Computed values

Q: What does a fit to the RPA's screening (on r²SCAN's bands) give for Rb2LiYF6 [Fm-3m]?
A: The range-separation parameter of the model dielectric function is 1.43 Å⁻¹.

Q: What does DFT-r2SCAN give for Co<sub>3</sub>Rh<sub>4</sub>Cd [P4/mmm, no. 123]?
A: The highest magnetic moment on any atom is 2.43 μ_B, the μ<sub>0M</sub> is 1.11 T, the magnitude of the spin polarization at the Fermi level is 72 % and the energy of the lowest non-ferromagnetic order relative to the ferromagnetic state is 213 meV per magnetic atom.

Q: What does r²SCAN+rVV10 give for GdCu4In [F-43m]?
A: The total magnetic moment per atom is 0.0 μB/atom.

Q: What does r²SCAN+U give for Mn7CrO12 [C2/c] (remark: the magnetic order is undecided)?
A: The total magnetic moment per atom is 1.6 μB/atom.

Task: estimate the r²SCAN+rVV10 result for CoAlSb2Se6 [Pmc21].
Answer: mass per unit volume 5.85 g/cm^3, ΔE vs. competing phases 26 meV/atom and cohesive energy 3.51 eV atom⁻¹

Task: estimate the DFT-r2SCAN result for CaMoN<sub>2</sub> [P6<sub>3</sub>/mmc, no. 194].
Answer: mass per unit volume 6.07 g/cm^3, ΔE vs. competing phases -103 meV/atom and cohesive energy 5.41 eV atom⁻¹

Task: estimate the r²SCAN+rVV10 result for CsPbScO<sub>4</sub> [P2<sub>1</sub>/m, no. 11].
Answer: average volume per atom 18 A^3/atom

Q: What does r²SCAN+U give for NiRe<sub>2</sub>O<sub>8</sub> [P-3m1, no. 164]?
A: The computed bandgap energy is 4.2 eV.

Q: What does r²SCAN linear response, Monte Carlo give for BaReO3 [Pm-3m]?
A: The Néel temperature from linear-response theory is 1125 K.

Task: estimate the r²SCAN+rVV10 result for NaCrP<sub>2</sub>S<sub>6</sub> [C2/c, no. 15].
Answer: total magnetic moment per atom 0.0 μB/atom

Q: What does DFT-r2SCAN give for perovskite KVF3 [Pm-3m]?
A: The E<sub>form</sub> is -3.1 eV atom⁻¹.

Task: estimate the DFT-PBE result for RbMnN<sub>2</sub> [Fd-3m, no. 227].
Answer: average volume per atom 16 A^3/atom

Task: estimate the DFT-HSE06 result for Na<sub>2</sub>TmScO<sub>4</sub> [R-3m, no. 166] (remark: 4f levels left out).
Answer: computed minimum direct band gap 6.31 eV

Q: What does r²SCAN+U+rVV10 give for Cs<sub>2</sub>PbCrCl<sub>6</sub> [C2/c, no. 15]?
A: The mass per unit volume is 4.05 g/cm^3 and the ΔE vs. competing phases is 15 meV/atom.

Q: What does DFT-PBE give for Sc<sub>2</sub>FeCo<sub>3</sub> [R-3m, no. 166]?
A: The mass per unit volume is 6.44 g/cm^3, the ΔE vs. competing phases is -7 meV/atom, the cohesive energy is 5.05 eV atom⁻¹ and the N(E<sub>F</sub>) is 0.87 per eV per atom.

Q: What does r²SCAN+rVV10 give for CaMgTe<sub>2</sub> [P4/nmm, no. 129]?
A: The total magnetic moment per atom is 0.0 μB/atom.

Task: estimate the DFT-r2SCAN result for LaRh<sub>2</sub>Be<sub>2</sub> [I4/mmm, no. 139] (spin polarisation off).
Answer: E<sub>form</sub> -0.6 eV atom⁻¹

Q: What does DFT-r2SCAN give for NaVWO<sub>6</sub> [Cm, no. 8]?
A: The average volume per atom is 13 A^3/atom.

Q: What does r²SCAN+U give for Ca<sub>2</sub>Fe<sub>2</sub>O<sub>5</sub> [Pbam, no. 55]?
A: The mass per unit volume is 4.21 g/cm^3 and the ΔE vs. competing phases is 39 meV/atom.
Measurements on Ca2Fe2O5 (srebrodolskite, Pnma) find a density of 4.03 g/cm³ (calculated from X-ray cell).

Task: estimate the DFT-r2SCAN result for BaGdSb [I4/mmm].
Answer: total magnetic moment per atom 2.8 μB/atom

Task: estimate the DFT-r2SCAN result for UAsTe [I4/mmm, no. 139].
Answer: mass per unit volume 9.36 g/cm^3, ΔE vs. competing phases -30 meV/atom, cohesive energy 4.55 eV atom⁻¹ and N(E<sub>F</sub>) 0.68 per eV per atom
As measured, it has a density of 9.836 g/cm³ (UGeTe type, X-ray diffraction).

Task: estimate the DFT-r2SCAN result for Hf2TaB6 [P63/mmc].
Answer: average volume per atom 10 A^3/atom

Q: What does DFT-PBE give for Li<sub>2</sub>Nb<sub>3</sub>B<sub>4</sub>O<sub>3</sub> [P-3m1, no. 164]?
A: The E<sub>form</sub> is -1.4 eV atom⁻¹.

Q: What does r²SCANh give for HgGeTeO<sub>6</sub> [P312, no. 149]?
A: The E<sub>form</sub> is -1.2 eV atom⁻¹.